Computed values

binary-encounter-Bethe (BEB) theory on Hartree-Fock orbitals with an ωB97M-V threshold gives gaseous HMe-amd (name: N,N'-dimethylacetamidine) (remark: not checked against measurements) a total electron-impact ionization cross section at 10 eV of 0.310 Å², a total electron-impact ionization cross section at 12 eV of 0.810 Å², a total electron-impact ionization cross section at 15 eV of 1.82 Å², a total electron-impact ionization cross section at 20 eV of 4.70 Å², a total electron-impact ionization cross section at 30 eV of 9.34 Å² and a total electron-impact ionization cross section at 50 eV of 13.5 Å².
binary-encounter-Bethe (BEB) theory on Hartree-Fock orbitals with an ωB97M-V threshold gives gaseous WO2(OMe) (name: methoxodioxotungsten) (remark: not checked against measurements; Hartree-Fock's electronic state may differ from DFT's) a total electron-impact ionization cross section at 10 eV of 0.0379 Å², a total electron-impact ionization cross section at 12 eV of 0.176 Å², a total electron-impact ionization cross section at 15 eV of 0.734 Å², a total electron-impact ionization cross section at 20 eV of 2.66 Å², a total electron-impact ionization cross section at 30 eV of 5.97 Å² and a total electron-impact ionization cross section at 50 eV of 9.11 Å².
binary-encounter-Bethe (BEB) theory on Hartree-Fock orbitals with an ωB97M-V threshold gives gaseous InH3(py) (name: trihydrido(pyridine)indium) (remark: not checked against measurements) a total electron-impact ionization cross section at 10 eV of 0.145 Å², a total electron-impact ionization cross section at 12 eV of 1.17 Å², a total electron-impact ionization cross section at 15 eV of 3.10 Å², a total electron-impact ionization cross section at 20 eV of 6.40 Å², a total electron-impact ionization cross section at 30 eV of 11.4 Å² and a total electron-impact ionization cross section at 50 eV of 15.8 Å².
binary-encounter-Bethe (BEB) theory on Hartree-Fock orbitals with an ωB97M-V threshold predicts that gaseous InMeF(dmp) (name: (3-dimethylaminopropyl)fluoro(methyl)indium) (remark: not checked against measurements) has a total electron-impact ionization cross section at 10 eV of 0.215 Å², a total electron-impact ionization cross section at 12 eV of 0.698 Å², a total electron-impact ionization cross section at 15 eV of 2.11 Å², a total electron-impact ionization cross section at 20 eV of 6.48 Å², a total electron-impact ionization cross section at 30 eV of 13.5 Å² and a total electron-impact ionization cross section at 50 eV of 20.1 Å².
binary-encounter-Bethe (BEB) theory on Hartree-Fock orbitals with an ωB97M-V threshold predicts that gaseous CdI2 (name: cadmium diiodide) (remark: not checked against measurements) has a total electron-impact ionization cross section at 10 eV of 0.182 Å², a total electron-impact ionization cross section at 12 eV of 1.75 Å², a total electron-impact ionization cross section at 15 eV of 4.67 Å², a total electron-impact ionization cross section at 20 eV of 8.16 Å², a total electron-impact ionization cross section at 30 eV of 12.0 Å² and a total electron-impact ionization cross section at 50 eV of 14.3 Å².
binary-encounter-Bethe (BEB) theory on Hartree-Fock orbitals with an ωB97M-V threshold predicts that gaseous NiCp(OH) (name: (cyclopentadienyl)(hydroxo)nickel) (remark: not checked against measurements; its ionization threshold is unsure; Hartree-Fock's electronic state may differ from DFT's) has a total electron-impact ionization cross section at 10 eV of 0.279 Å², a total electron-impact ionization cross section at 12 eV of 0.906 Å², a total electron-impact ionization cross section at 15 eV of 2.07 Å², a total electron-impact ionization cross section at 20 eV of 4.75 Å², a total electron-impact ionization cross section at 30 eV of 9.03 Å² and a total electron-impact ionization cross section at 50 eV of 13.0 Å².
binary-encounter-Bethe (BEB) theory on Hartree-Fock orbitals with an ωB97M-V threshold gives gaseous AlF2 (name: aluminium difluoride) (remark: not checked against measurements) a total electron-impact ionization cross section at 10 eV of 0.0574 Å², a total electron-impact ionization cross section at 12 eV of 0.272 Å², a total electron-impact ionization cross section at 15 eV of 0.547 Å², a total electron-impact ionization cross section at 20 eV of 1.13 Å², a total electron-impact ionization cross section at 30 eV of 2.49 Å² and a total electron-impact ionization cross section at 50 eV of 3.75 Å².
binary-encounter-Bethe (BEB) theory on Hartree-Fock orbitals with an ωB97M-V threshold gives gaseous PdCl2(PMe3) (name: dichloro(trimethylphosphine)palladium) (remark: not checked against measurements; Hartree-Fock's electronic state may differ from DFT's) a total electron-impact ionization cross section at 10 eV of 0.175 Å², a total electron-impact ionization cross section at 12 eV of 0.894 Å², a total electron-impact ionization cross section at 15 eV of 3.11 Å², a total electron-impact ionization cross section at 20 eV of 7.96 Å², a total electron-impact ionization cross section at 30 eV of 15.1 Å² and a total electron-impact ionization cross section at 50 eV of 21.2 Å².
binary-encounter-Bethe (BEB) theory on Hartree-Fock orbitals with an ωB97M-V threshold predicts that gaseous Sb(vinyl)Cl2 (name: dichloro(vinyl)antimony) (remark: not checked against measurements) has a total electron-impact ionization cross section at 10 eV of 0.0479 Å², a total electron-impact ionization cross section at 12 eV of 0.521 Å², a total electron-impact ionization cross section at 15 eV of 2.41 Å², a total electron-impact ionization cross section at 20 eV of 5.96 Å², a total electron-impact ionization cross section at 30 eV of 10.7 Å² and a total electron-impact ionization cross section at 50 eV of 14.4 Å².
binary-encounter-Bethe (BEB) theory on Hartree-Fock orbitals with an ωB97M-V threshold predicts that gaseous MoO2Et (name: ethyldioxomolybdenum) (remark: not checked against measurements; Hartree-Fock's electronic state may differ from DFT's) has a total electron-impact ionization cross section at 10 eV of 0.115 Å², a total electron-impact ionization cross section at 12 eV of 0.350 Å², a total electron-impact ionization cross section at 15 eV of 1.15 Å², a total electron-impact ionization cross section at 20 eV of 3.45 Å², a total electron-impact ionization cross section at 30 eV of 7.18 Å² and a total electron-impact ionization cross section at 50 eV of 10.6 Å².
binary-encounter-Bethe (BEB) theory on Hartree-Fock orbitals with an ωB97M-V threshold predicts that gaseous Si(CH2Ph)F3 (name: (benzyl)trifluorosilane) (remark: not checked against measurements) has a total electron-impact ionization cross section at 10 eV of 0.262 Å², a total electron-impact ionization cross section at 12 eV of 0.960 Å², a total electron-impact ionization cross section at 15 eV of 2.14 Å², a total electron-impact ionization cross section at 20 eV of 5.17 Å², a total electron-impact ionization cross section at 30 eV of 11.1 Å² and a total electron-impact ionization cross section at 50 eV of 16.8 Å².
binary-encounter-Bethe (BEB) theory on Hartree-Fock orbitals with an ωB97M-V threshold predicts that gaseous GeEtCl (name: chloro(ethyl)germanium) (remark: not checked against measurements) has a total electron-impact ionization cross section at 10 eV of 0.272 Å², a total electron-impact ionization cross section at 12 eV of 0.733 Å², a total electron-impact ionization cross section at 15 eV of 2.21 Å², a total electron-impact ionization cross section at 20 eV of 5.11 Å², a total electron-impact ionization cross section at 30 eV of 9.02 Å² and a total electron-impact ionization cross section at 50 eV of 11.9 Å².